Compound; Symmetry; Case; Functional; Remark; Result
rhombohedral Ho2AlS (holmium aluminum sulfide); R-3m, rhombohedral; -; r²SCAN+rVV10; -; "ρ_calc 7.05 g/cc; energy above the lowest-energy combination of other phases 100 meV per atom; DOS at EF 0.42 per eV per atom"
tetragonal ErRh2Si2 (erbium rhodium silicide); I4/mmm, tetragonal; (105) facet; r2SCAN; -; WF 4.00 eV
orthorhombic Mg3CdO4 (magnesium cadmium oxide); Pmn21, orthorhombic; -; HSE06; -; calculated minimum direct band gap 3.88 eV
Ca3HgO4; Pmmn; -; r²SCAN+rVV10; -; calculated minimum direct band gap 1.87 eV
rhombohedral Ca2Hf7O16 (calcium hafnium oxide); R-3, rhombohedral; temperature: 300, grain: 20, mass of: Ca, mass: 87.6; Boltzmann equation in the hybrid HSE06, with Ca's mass set to 87.6; -; "wave-like tunneling fraction of κL at 300 K from the HSE06 Boltzmann transport equation with one element's atomic mass altered 15.28 %; 4ph share of the total scattering rate of heat-carrying phonons at 300 K (HSE06 phonon BTE, mass substitution on one element) 6.3 %; median mean free path for heat conduction at 300 K from the phonon Boltzmann equation with HSE06 and a modified mass for one element 36.1 nm; κ_lat(300 K) along the a axis from the BTE with HSE06 force constants and mass substitution on one element 4.35 W/m-K; BTE-calculated LTC along the b axis at 300 K using the HSE06 hybrid functional with one element assigned a different mass 4.35 W/m-K; c-axis κL at 300 K (HSE06, phonon BTE, one element's mass modified) 4.13 W/m-K"
orthorhombic HgZn2SeS2; Cmc21, orthorhombic; -; r²SCAN+rVV10; -; "shear modulus G 25 GPa; Young's modulus 67 GPa"
In3AsP2; Cc; -; r²SCAN+rVV10; -; "ρ_calc 5.06 g/cc; energy above the lowest-energy combination of other phases 2 meV per atom; E_coh 3.37 eV per atom"
monoclinic Zn(SCN)2; C2/m, monoclinic; -; r2SCAN; -; total magnetic moment per atom 0.00 μB/atom
tetragonal lanthanum copper oxysulfide; P4/nmm, tetragonal; -; HSE06+D3; -; formation energy -2.29 eV per atom
CdNpO4; Cmmm; -; r2SCAN; without LO-TO splitting; top zone-centre optical mode 710 cm-1
TaGe; P213; -; anisotropic Eliashberg theory in PBEsol; -; superconducting transition temperature from anisotropic Eliashberg theory 0.0 K
rhombohedral PbSb2Te4; R-3m, rhombohedral; temperature: 900, bands: hse06; Boltzmann transport with scattering in proportion to the density of states (r²SCAN's bands fitted to HSE06's, with spin-orbit coupling); -; undoped Seebeck coefficient at 900 K (scattering rate proportional to the DOS) -29 μV/K
tetragonal ZnInAlTe4 (zinc indium aluminum telluride); I-4, tetragonal; temperature: 300; r2SCAN; -; "max. principal κL (300 K, BTE, r2SCAN) 4.67 W/m-K; isotopically pure average lattice thermal conductivity at 300 K (r2SCAN, BTE) 4.55 W/m-K; proportion of heat-carrying phonon scattering due to four-phonon interactions in an r2SCAN BTE calculation at 300 K 8.7 %; phonon mean-free-path at a normalised accumulated thermal conductivity of 0.5 at 300 K (Peierls–Boltzmann equation, r²SCAN) 92.7 nm; κL along a at 300 K (BTE, r2SCAN) 4.67 W/m-K; κL along b at 300 K (r2SCAN, phonon BTE) 4.67 W/m-K"
tetragonal HfMoN (hafnium molybdenum nitride); P4/nmm, tetragonal; -; r2SCAN; -; total magnetic moment per atom 0.00 μB/atom
Rb2TeO3; P-3; -; r2SCAN; -; total magnetic moment per atom 0.00 μB/atom
tetragonal lithium aluminum telluride; I-42d, tetragonal; -; r²SCANh; -; total magnetic moment per atom 0.00 μB/atom